{"compound": "Ba2CaRuO6", "space_group": "I4/m", "system": "S on the O site (S_O) (site 2 of 2), 1 of 18 replaced", "method": "PBEsol+DMFT", "remark": "not the ground state", "largest paramagnetic-state d-shell local moment at long times [μB]": 1.970, "maximum equal-time d-shell moment [μB]": 2.393}
{"compound": "Fe2CoPt3", "space_group": "P4/mmm", "method": "PBEsol+DMFT", "largest paramagnetic-state d-shell local moment at long times [μB]": 2.545, "maximum equal-time d-shell moment [μB]": 2.796}
{"compound": "Ni7Au2", "space_group": "P-31m", "method": "PBEsol+DMFT", "largest paramagnetic-state d-shell local moment at long times [μB]": 0.401, "maximum equal-time d-shell moment [μB]": 1.036}
{"compound": "iron trigallide", "space_group": "P42/mnm", "system": "Ir on the Fe site (Ir_Fe), 1 of 8 replaced", "method": "PBEsol+DMFT", "largest paramagnetic-state d-shell local moment at long times [μB]": 0.246, "maximum equal-time d-shell moment [μB]": 1.659}
{"compound": "MoV4SSe9", "space_group": "R3m", "method": "PBEsol+DMFT", "largest paramagnetic-state d-shell local moment at long times [μB]": 0.648, "maximum equal-time d-shell moment [μB]": 1.901}
{"compound": "Heusler NbCo2Al", "space_group": "Fm-3m", "method": "PBEsol+DMFT", "largest paramagnetic-state d-shell local moment at long times [μB]": 0.541, "maximum equal-time d-shell moment [μB]": 1.706}
{"compound": "tusionite (MnB2SnO6)", "method": "PBEsol+DMFT", "largest paramagnetic-state d-shell local moment at long times [μB]": 4.872, "maximum equal-time d-shell moment [μB]": 4.885}
{"compound": "BaSrMn2O5", "space_group": "P4/mmm", "system": "Zn on the Mn site (Zn_Mn), 1 of 8 replaced", "method": "PBEsol+DMFT", "remark": "not the ground state", "largest paramagnetic-state d-shell local moment at long times [μB]": 3.836, "maximum equal-time d-shell moment [μB]": 3.930}
{"compound": "Rh5NiS8", "space_group": "I-4m2", "system": "neutral vacancy on the Rh sublattice (V_Rh) (4-fold site), cell size N_atoms = 28", "method": "PBEsol+DMFT", "largest paramagnetic-state d-shell local moment at long times [μB]": 0.277, "maximum equal-time d-shell moment [μB]": 1.311}
{"compound": "Pt2Cu", "system": "(0001) film, about 13 Å thick, with Pd for the outermost Pt", "method": "PBEsol+DMFT", "largest paramagnetic-state d-shell local moment at long times [μB]": 0.046, "maximum equal-time d-shell moment [μB]": 0.591, "ratio of the quasiparticle effective mass to the band mass": 1.022}
{"compound": "Co2FeSi", "space_group": "Fm-3m", "system": "Pb on the Si site (Pb_Si), 1 of 8 replaced", "method": "PBEsol+DMFT", "largest paramagnetic-state d-shell local moment at long times [μB]": 2.528, "maximum equal-time d-shell moment [μB]": 2.727}
{"compound": "Ca2ScMoO6", "space_group": "C2/m", "system": "N on the O site (N_O) (4-fold site), 16.7% N doping", "method": "PBEsol+DMFT", "largest paramagnetic-state d-shell local moment at long times [μB]": 0.079, "maximum equal-time d-shell moment [μB]": 1.590}
{"compound": "V5O12", "space_group": "P1", "system": "Ti substituting for V (site 5 of 5), 10% Ti", "method": "PBEsol+DMFT", "largest paramagnetic-state d-shell local moment at long times [μB]": 0.870, "maximum equal-time d-shell moment [μB]": 1.622}
{"compound": "Ta2NbV2N5", "space_group": "P3m1", "system": "W on the vanadium site (W_V) (site 1 of 2), 1 of 8 replaced", "method": "PBEsol+DMFT", "largest paramagnetic-state d-shell local moment at long times [μB]": 0.067, "maximum equal-time d-shell moment [μB]": 1.682}
{"compound": "Mn2ZnGa", "space_group": "P4/mmm", "system": "neutral vacancy on the Ga sublattice (V_Ga), cell size N_atoms = 32", "method": "PBEsol+DMFT", "largest paramagnetic-state d-shell local moment at long times [μB]": 3.191, "maximum equal-time d-shell moment [μB]": 3.407}
{"compound": "VTaMo2O10", "space_group": "P4mm", "system": "W on the Mo site (W_Mo), 1 of 4 replaced", "method": "PBEsol+DMFT", "largest paramagnetic-state d-shell local moment at long times [μB]": 0.757, "maximum equal-time d-shell moment [μB]": 1.661}
{"compound": "Ti3Co3RuAl", "space_group": "C2221", "method": "PBEsol+DMFT", "largest paramagnetic-state d-shell local moment at long times [μB]": 0.410, "maximum equal-time d-shell moment [μB]": 1.587, "ratio of the quasiparticle effective mass to the band mass": 1.573}
{"compound": "Co7Pt6", "space_group": "R-3m", "method": "PBEsol+DMFT", "largest paramagnetic-state d-shell local moment at long times [μB]": 1.309, "maximum equal-time d-shell moment [μB]": 1.788, "ratio of the quasiparticle effective mass to the band mass": 2.894}
{"compound": "LaMoO4", "space_group": "C2/c", "system": "(010) surface, film thickness 11.4 Å", "method": "PBEsol+DMFT", "largest paramagnetic-state d-shell local moment at long times [μB]": 1.754, "maximum equal-time d-shell moment [μB]": 2.132}
{"compound": "TiVO4", "space_group": "C2/m", "system": "(001) surface, film thickness 12.3 Å", "method": "PBEsol+DMFT", "largest paramagnetic-state d-shell local moment at long times [μB]": 1.011, "maximum equal-time d-shell moment [μB]": 1.651}
{"compound": "MnHfAs2", "space_group": "P-3m1", "system": "neutral vacancy on the Mn sublattice (V_Mn), cell size N_atoms = 32", "method": "PBEsol+DMFT", "largest paramagnetic-state d-shell local moment at long times [μB]": 3.714, "maximum equal-time d-shell moment [μB]": 3.844}
{"compound": "Mg2V2O7", "space_group": "C2/m", "system": "P substituting for O (4-fold site), 1 in 21", "method": "PBEsol+DMFT", "largest paramagnetic-state d-shell local moment at long times [μB]": 0.106, "maximum equal-time d-shell moment [μB]": 1.520}
{"compound": "Sc2ZrCo3", "space_group": "P4/mmm", "system": "Ta on the Sc site (Ta_Sc), 1 of 8 replaced", "method": "PBEsol+DMFT", "largest paramagnetic-state d-shell local moment at long times [μB]": 0.427, "maximum equal-time d-shell moment [μB]": 1.483}
{"compound": "CaZrMn4Si4", "space_group": "P4/mmm", "system": "Ga on the Si site (Ga_Si) (site 2 of 2), 1 of 16 replaced", "method": "PBEsol+DMFT", "largest paramagnetic-state d-shell local moment at long times [μB]": 2.071, "maximum equal-time d-shell moment [μB]": 2.669}
{"compound": "Ca2MnPd9", "space_group": "P4/mmm", "system": "neutral antisite Pd on the Ca sublattice (Pd_Ca), cell size N_atoms = 24", "method": "PBEsol+DMFT", "largest paramagnetic-state d-shell local moment at long times [μB]": 4.097, "maximum equal-time d-shell moment [μB]": 4.167}
{"compound": "Mn2Ir2Co2GaSi", "space_group": "P-4m2", "system": "In on the Ga site (In_Ga), 1 of 4 replaced", "method": "PBEsol+DMFT", "largest paramagnetic-state d-shell local moment at long times [μB]": 3.650, "maximum equal-time d-shell moment [μB]": 3.793}
{"compound": "Ta2VRu5", "space_group": "Pbam", "system": "Hf on the vanadium site (Hf_V), 1 of 4 replaced", "method": "PBEsol+DMFT", "largest paramagnetic-state d-shell local moment at long times [μB]": 0.102, "maximum equal-time d-shell moment [μB]": 1.763}
{"compound": "FePt4Pd4", "space_group": "I4/mmm", "method": "PBEsol+DMFT", "largest paramagnetic-state d-shell local moment at long times [μB]": 2.970, "maximum equal-time d-shell moment [μB]": 3.099}
{"compound": "ZrCo4P2", "space_group": "P42/mnm", "system": "(001) surface, film thickness 7.0 Å", "method": "PBEsol+DMFT", "largest paramagnetic-state d-shell local moment at long times [μB]": 0.615, "maximum equal-time d-shell moment [μB]": 1.517, "ratio of the quasiparticle effective mass to the band mass": 1.786}
{"compound": "MoV3Se8", "space_group": "Pm", "system": "neutral vacancy on the vanadium sublattice (v_V) (site 1 of 3), cell size N_atoms = 24", "method": "PBEsol+DMFT", "largest paramagnetic-state d-shell local moment at long times [μB]": 0.432, "maximum equal-time d-shell moment [μB]": 1.854}
{"compound": "Fe-langasite Sr3Fe3Si2NbO14", "system": "Ge on the Si site (Ge_Si), 1 of 6 replaced", "method": "PBEsol+DMFT", "remark": "not the ground state", "largest paramagnetic-state d-shell local moment at long times [μB]": 4.685, "maximum equal-time d-shell moment [μB]": 4.715}
{"compound": "HNiOCl", "space_group": "R3m", "system": "(010) surface, film thickness 4.9 Å", "method": "PBEsol+DMFT", "largest paramagnetic-state d-shell local moment at long times [μB]": 1.880, "maximum equal-time d-shell moment [μB]": 1.913}